Calculated properties

Compound & Space group & Case & Theory & Remark & Result \\
\hline
monoclinic BiSbTe$_3$ & P2/m, #10 & point defect Cd$_{\mathrm{Bi}}$, an ordered alloy & HSE06 + a hydrogenic model with r2SCAN's band mass & an unsure finite-size correction; spin-orbit coupling matters here, and is left out; this method missed its lab check & E(0/-) - E$_{VBM}$ 0.00 eV; E$_{CBM}$ - E(0/-) 0.63 eV \\
tetragonal ordered Mg$_{0.5}$Zn$_{0.5}$Se & P$\bar{4}$m2, #115 & point defect Pd$_{\mathrm{Zn}}$, an ordered alloy & DD-RSH-CAM & - & zero-phonon line energy E$_{ZPL}$ for capture of a hole by the defect with charge -1 1.91 eV; Franck–Condon shift for hole capture at charge -1 0.36 eV; mean energy of the phonons coupled to hole capture by a centre of charge -1 28 meV; lower limit on the Huang–Rhys factor for hole capture by a center of charge -1 12.9; classical energy barrier for hole capture by multiphonon emission at charge -1 1.64 eV; peak photon energy emitted if hole capture by the -1 charge state is radiative 1.55 eV \\
monoclinic zirconium oxide & - & nearest-neighbor Ca$_{\mathrm{Zr}}$–Ta$_{\mathrm{Zr}}$ pair, in its lowest form at each charge & HSE & its two charges lie on unlike sites or axes; not checked against measurements & E(-/2-) - E$_{VBM}$ 4.99 eV; pressure coefficient of ε(-1/-2) − E$_V$ 8 meV/GPa; d[E$_C$ − ε(-1/-2)]/dP -11 meV/GPa \\
the aqueous cleavage of the Si-Si bond of SiF2-Si on an edge of a ten-atom cage cut from silicon and capped with H, as on a (100) face (a cluster model of silicon) by NH2O⁻ & - & 3 further explicit waters, etchant at 1 mol/L, associative path & r2SCAN-D4/SMD//B3LYP-D4 & this method missed its lab check; the change with temperature is unreliable & log10(k$_{Eyring}$/s⁻¹) per bond at 80 °C with 1 mol/L etchant 7.4 \\
first transition state in the aqueous oxidation of the Si-C bond of Si(OH)2F-CH2SiH3 (a cluster model of SiC or SiCO) by peracetic acid & - & 3 further explicit waters, etchant at 1 mol/L, multistep oxidation; at this point: Si-O forms and H transfer & ωB97M-V/SMD//B3LYP-D4 & - & Wiberg bond index of the Si–C bond to the leaving group 0.76; IAO atomic charge at the Si centre 1.84 e; leaving C atom charge (IAO) -1.13 e; Wiberg bond index (WBI) for the incipient Si–O bond 0.26 \\
ordered Hf$_{0.5}$Zr$_{0.5}$O$_2$ & Pc, #7 & nearest-neighbor Y$_{\mathrm{Zr}}$–V$_{\mathrm{O}}$ pair, an ordered alloy, in its lowest form at each charge & DD-r2SCAN & not checked against measurements & E(2+/+) - E$_{VBM}$ 0.78 eV; pressure coefficient of ε(+2/+1) − E$_V$ -4 meV/GPa; d[E$_C$ − ε(+2/+1)]/dP 18 meV/GPa \\
(110)-oriented MgF$_2$ surface & - & reaction Mg(THF)* + THF(g) → Mg(THF)2* at a top Mg atom (originally bonded to 5 F), 1.58 nm² cell & rev-vdW-DF2//r2SCAN+rVV10 & not checked against measurements; a state may be metastable & reaction energy of the ligand uptake step 0.23 eV \\
the reaction Al(N(CH3)2)(Cp)* → Al(Cp)* + N(CH3)2* on Al/Ru-terminated RuAl(110) & - & - & r2SCAN+rVV10//rev-vdW-DF2 & this method puts whole depositions too far uphill; an adsorbate's ring lies on the surface, and has nearly left its metal; the slab's lower magnetic state isn't used & reaction energy E$_{rxn}$, non-interacting separate adsorbates 0.67 eV \\